Calculations on Sn3CuY (space group Pbcm, no. 57) with DFT-r2SCAN yield a mean atomic volume of 23.2 Å³ per atom.
Calculations on C6H12CaMnO12 (space group C2/c, no. 15) with r²SCAN+U+rVV10 yield an avg. Bader charge (Ca) of 1.66 e, an avg. Bader charge (Mn) of 1.62 e, an avg. Bader charge (H) of 0.45 e, an avg. Bader charge (C) of 1.12 e and an avg. Bader charge (O) of -1.29 e.
Calculations on Al5Hf3 (space group Pmmm, no. 47) with DFT-r2SCAN yield a shortest Hf–Al distance of 2.81 angstrom and a nearest-neighbour Al–Al distance of 2.89 angstrom.
Calculations on ZrYSb (space group P4/nmm, no. 129) with r²SCAN+rVV10 yield a L* of 69, a CIE 1976 a* coordinate of 0.00, a CIELAB b* of -3 and a C*ab of 3.
Calculations on Rh2BaO6 (space group P-31m, no. 162) with DFT-r2SCAN yield a magnetic moment per atom of 0.00 Bohr magnetons per atom.
With r²SCAN+rVV10 shifted to the HSE06 gap, we obtain for C17H16N2O5 (space group Cc) a n∞ of 1.75, an ion-clamped dielectric constant of 3.05, a refractive index n (λ = 589 nm) of 1.80, a static electronic birefringence of 0.227, a birefringence Δn at 589 nm of 0.265 and a direct absorption onset at α = 1 μm⁻¹ of 2.50 eV.
With DFT-HSE06, we obtain for C12H9BrClN3O4 (space group P-1, no. 2) a calculated VBM–CBM gap of 2.91 eV.
With DFT-HSE06, we obtain for VSr3Br8 (space group C222, no. 21) a largest sphere-integrated V moment magnitude of 2.61 μ_B.